First-principles data

formula, symmetry, system, lab value, theory, result
cubic SRO, No. 221, at 2.5 GPa, "SrRuO3 (perovskite, Pnma) at ambient pressure: ordered moment 1.4 μB (for Ru, neutron diffraction)", DFT-PBE, electronic density of states near the Fermi level (within about 0.2 eV) 0.530 states/eV per atom; spin polarization P close to the Fermi level 3.57 %; max. atomic spin moment m_s 0.931 μB
AgInCuSn, Pm, -, -, SCAN, electronic density of states near the Fermi level (within about 0.2 eV) 0.340 states/eV per atom